Computed values

DFT-PBEsol predicts that a (110) slab of MgRuIrGe in F4̄3m, no. 216 (4.3 Å film) has a DOS near EF (about ±0.2 eV) of 1.397 states/eV per atom.
optPBE-vdW gives RuTlOCl₄ in C2/m, no. 12 a DOS near EF (about ±0.2 eV) of 0.382 states/eV per atom.
DFT-HSE06 predicts that Ni substituting for Au in Sr4AuZn3 in Pmm2 (1 in 4) has a DOS near EF (about ±0.4 eV) of 0.647 states/eV per atom.
PET-OMAD-S (machine-learned potential) predicts that Sr₂AgZn in Amm2, no. 38 has a mean atomic volume of 30.3 Å³/atom.
DFT-HSE06 gives a (010) slab of Ti₃VC₂N₂ in Cm, no. 8 (7.4 Å film) a DOS near EF (about ±0.2 eV) of 0.307 states/eV per atom.
DFT-HSE06 gives a Pt-on-Au substitution (Pt_Au) (14-fold site) in CaAu₆Si₂ in P4/mmm, no. 123 (1 in 24) a substitution energy of -0.35 eV.
optB88-vdW gives a (110) slab of RuSn in Pm3̄m, no. 221 (13.6 Å film) (remark: doubtful) a work function Φ of 4.84 eV.
DFT-PBEsol predicts that a (001) slab of FrCdI₃ in C2/m, no. 12 (18.2 Å film) has an E_vac − E_CBM of 2.99 eV.